Crystal & Symmetry & System & Functional & Remark & Result \\
\hline
TaB & Cmcm & Cd substituting for Ta, 1 in 14 & r2SCAN & - & density of states within about 0.4 eV of the Fermi energy 0.224 states/eV per atom \\
Ta$_4$Pt & I4/m & palladium atom occupying a platinum lattice site, 1 in 5 & HISS & - & density of states within about 0.4 eV of the Fermi energy 0.554 states/eV per atom \\
Y$_4$AsSe$_3$ & Pm$\bar{3}$m & neutral interstitial yttrium, 32-atom cell & LDA (VWN) & - & density of states within about 0.4 eV of the Fermi energy 0.472 states/eV per atom \\
OsO2Cl2 & - & neutral Cl-on-Os antisite in a sheet, 20-atom cell & r2SCAN & doubtful & density of states within about 0.4 eV of the Fermi energy 0.477 states/eV per atom \\
ordered LaCuGe$_{0.5}$Sn$_{0.5}$ & P$\bar{6}$m2 & - & HSE06 & - & density of states within about 0.4 eV of the Fermi energy 0.283 states/eV per atom \\
V$_{13}$W$_3$ & Amm2 & molybdenum atom occupying a tungsten lattice site (next to 12 V and 2 W), 1 in 6 & MS1 & - & density of states within about 0.4 eV of the Fermi energy 1.399 states/eV per atom \\
Bi3Se3O & P63/m & - & LDA & doubtful & density of states within about 0.4 eV of the Fermi energy 0.319 states/eV per atom \\
ordered TaW$_{0.5}$Mo$_{0.5}$N$_2$ & P2/m & bismuth atom occupying a tantalum lattice site (site 2 of 2), 1 in 8 & r2SCAN & - & density of states within about 0.4 eV of the Fermi energy 0.380 states/eV per atom \\
Ti2VFe & P4/mmm & Ta substituting for V, 1 in 8 & r2SCAN & - & density of states within about 0.4 eV of the Fermi energy 0.926 states/eV per atom \\
Hf$_2$WTiO$_8$ & C2 & neutral hafnium vacancy, 36-atom cell & PBEsol & - & density of states within about 0.4 eV of the Fermi energy 0.261 states/eV per atom; spin polarisation in the vicinity of the Fermi level 4.44 %; net spin magnetisation per cell 0.185 μB; maximum site-projected spin moment 0.075 μB \\
Zr$_6$MnSi$_2$ & P$\bar{6}$2m & bismuth atom occupying a silicon lattice site, 16.7% Bi & v2-sregTM & - & density of states within about 0.4 eV of the Fermi energy 1.043 states/eV per atom \\
TiNbCN & P$\bar{6}$m2 & - & r2SCAN & - & density of states within about 0.4 eV of the Fermi energy 0.468 states/eV per atom \\
A15 V$_3$Al & - & molybdenum atom occupying an aluminum lattice site, 25% Mo & r2SCAN & - & density of states within about 0.4 eV of the Fermi energy 1.142 states/eV per atom; net spin magnetisation per cell 0.004 μB; maximum site-projected spin moment 0.000 μB \\
Mg$_2$NiAg & P4/mmm & - & LDA & - & density of states within about 0.4 eV of the Fermi energy 0.414 states/eV per atom \\
α-Fe & - & lithium substitutional, 1 in 32 & r2SCAN & - & density of states within about 0.4 eV of the Fermi energy 0.753 states/eV per atom; spin polarisation in the vicinity of the Fermi level -63.37 %; net spin magnetisation per cell 82.01 μB; maximum site-projected spin moment 2.859 μB \\
VSnSe$_4$ & P2/m & - & LDA & - & density of states within about 0.4 eV of the Fermi energy 0.673 states/eV per atom; spin polarisation in the vicinity of the Fermi level 41.51 %; maximum site-projected spin moment 0.822 μB \\
HfTaS2Se2 & Cm & - & rev-vdW-DF2 & - & density of states within about 0.4 eV of the Fermi energy 0.341 states/eV per atom \\
La3CoBi & R-3m & - & PBEsol & - & density of states within about 0.4 eV of the Fermi energy 0.893 states/eV per atom \\
Ti$_4$RhCo & P4/mmm & - & HISS & - & density of states within about 0.4 eV of the Fermi energy 0.444 states/eV per atom; spin polarisation in the vicinity of the Fermi level 11.97 % \\
YSc$_6$Se$_8$ & I4/mmm & sulfur atom occupying a selenium lattice site (6-fold site), 1 in 16 & MS1 & - & density of states within about 0.4 eV of the Fermi energy 0.413 states/eV per atom \\
C15b MgLaNi$_4$ & - & neutral magnesium on the nickel site, 24-atom cell & PBEsol & - & density of states within about 0.4 eV of the Fermi energy 0.754 states/eV per atom \\
Sc$_4$CuTe & P2$_1$/m & iodine atom occupying a tellurium lattice site, 1 in 4 & r²SCAN+SOC & - & density of states within about 0.4 eV of the Fermi energy 0.944 states/eV per atom \\
CrTi$_3$C$_2$N$_2$ & P4mm & - & r2SCAN & - & density of states within about 0.4 eV of the Fermi energy 0.228 states/eV per atom; maximum site-projected spin moment 2.310 μB \\
MnNi$_2$Al$_4$ & R$\bar{3}$m & - & HISS & - & density of states within about 0.4 eV of the Fermi energy 0.196 states/eV per atom; spin polarisation in the vicinity of the Fermi level 31.78 %; maximum site-projected spin moment 3.875 μB \\
YRuSi & Pnma & - & PBEsol & - & density of states within about 0.4 eV of the Fermi energy 0.675 states/eV per atom \\
A15 V$_3$Pd & - & - & HSE06 & - & density of states within about 0.4 eV of the Fermi energy 0.903 states/eV per atom; isotropic shear modulus μ (Hill approximation) 96.24 GPa; Young's modulus E in the Hill approximation 252.5 GPa; elastic modulus C$_{11}$ 395.9 GPa; elastic modulus C$_{12}$ 137.3 GPa; elastic modulus C$_{44}$ 78.88 GPa \\
NbNiSn & P6$_3$/mmc & - & r2SCAN & - & density of states within about 0.4 eV of the Fermi energy 0.783 states/eV per atom \\
MgLuScB$_6$ & P$\bar{6}$m2 & - & AM05 & - & density of states within about 0.4 eV of the Fermi energy 0.255 states/eV per atom \\
Cu$_4$GaP$_{10}$ & R3m & neutral interstitial copper, 30-atom cell & r2SCAN & - & density of states within about 0.4 eV of the Fermi energy 0.229 states/eV per atom \\
SrPd$_4$Si$_2$ & P4$_2$/mnm & neutral boron interstitial defect, 28-atom cell & r²SCAN+SOC & - & density of states within about 0.4 eV of the Fermi energy 0.424 states/eV per atom \\
GdOs2Si2 & I4/mmm & - & LDA+U & - & density of states within about 0.4 eV of the Fermi energy 0.559 states/eV per atom; spin polarisation in the vicinity of the Fermi level -3.28 %; maximum site-projected spin moment 6.915 μB \\
Sn$_7$Ge$_4$Si$_3$ & Cm & aluminum atom occupying a germanium lattice site (next to 3 Ge and 1 Sn), 1 in 12 & PBEsol & - & density of states within about 0.4 eV of the Fermi energy 0.135 states/eV per atom \\